Simulation summary

With SevenNet-l3i5+D3(BJ) (machine-learned potential), we obtain for Rb2LaYO4 (space group P2/m) a bulk modulus of 78 GPa. With r2SCAN, we obtain for MgZnLa2Ge2 (space group Immm) a bulk modulus of 59 GPa. With EAM (force field), we obtain for Co₂Pd₃Pt₄ (space group C2/m) a bulk modulus of 264 GPa. With PBEsol, we obtain for V₆SnGe (space group Pm3̄) a bulk modulus of 187 GPa. Calculations on Sc₂GeTe₄ (space group Fd3̄m) with r2SCAN yield a bulk modulus of 43 GPa. With PET-OMat-S (machine-learned potential), we obtain for Mg₃Cd₂HgSe₆ (space group P3m1) a bulk modulus of 44 GPa. With PBEsol, we obtain for VRu (space group Imma) a bulk modulus of 271 GPa. With PET-OMat-S (machine-learned potential), we obtain for Fe₂Al (space group P3̄m1) a bulk modulus of 132 GPa. Calculations on MoWCo₃ (space group Cc) with EAM (force field) yield a bulk modulus of 260 GPa. With SevenNet-l3i5 (machine-learned potential), we obtain for Sr₂Ag₂TiSe₅ (space group C2/m) a bulk modulus of 52 GPa. With PBEsol, we obtain for Mg4IrPtAl2 (space group P-6m2) a bulk modulus of 99 GPa. Calculations on Ti3Ni4Ge2Si2 (space group Immm) with SevenNet-0 (machine-learned potential) yield a bulk modulus of 150 GPa. Calculations on NTe (space group Cmcm) (initial symmetry P21/c) with rev-vdW-DF2 yield a bulk modulus of 39 GPa. Calculations on Cd3Zn4Te7 (space group Cm) with HSE06 yield a bulk modulus of 44 GPa. Calculations on Hf5Mn3 (space group P4/mmm) with PET-OMat-S (machine-learned potential) yield a bulk modulus of 117 GPa. Calculations on Ti₂V₂Si₄As₃P (space group I4mm) with PBEsol yield a bulk modulus of 153 GPa.